tetragonal ZrGa₃ (No. 139) by OFR2 -> density of states within about 0.2 eV of the Fermi level 0.271 states/eV per atom, mean Fermi velocity 7.553 10⁵ m/s
In3GaSn4 (Cmmm) by DFT (r2SCAN) (remark: doubtful: the k-mesh, or the interpolation on it, may be too coarse) -> density of states within about 0.2 eV of the Fermi level 0.473 states/eV per atom
trigonal SrCaAu₂Pb₂ (No. 164), on the lattice of SrCaAu2Sn2 by OFR2 -> density of states within about 0.2 eV of the Fermi level 0.307 states/eV per atom
rhombohedral Ca₂Rh₃Zn (No. 166), +1% uniaxial strain along [0001] by SOGGA -> density of states within about 0.2 eV of the Fermi level 0.943 states/eV per atom, energy relative to the unstrained cell 0.894 meV/atom, uniaxial stress, positive in tension 1.639 GPa
LaAgSbF (P4/nmm), on the lattice of LaAgAsF by v2-sregTM -> density of states within about 0.2 eV of the Fermi level 0.040 states/eV per atom
trigonal Ni₃CuAl₆ (No. 156), +1.5% shear strain between [1-100] and [0001] by SOGGA -> density of states within about 0.2 eV of the Fermi level 0.236 states/eV per atom, energy relative to the unstrained cell 0.893 meV/atom, shear stress 1.391 GPa
Bi2RuAlO6 (R-3) by LDA (VWN) -> density of states within about 0.2 eV of the Fermi level 0.490 states/eV per atom, spin polarisation near the Fermi level -78.21 %, largest spin moment on one atom 0.651 μB
Pd3NiAu2 (P4/mmm) by DFT-LDA -> density of states within about 0.2 eV of the Fermi level 0.999 states/eV per atom, spin polarisation near the Fermi level -50.36 %, largest spin moment on one atom 0.825 μB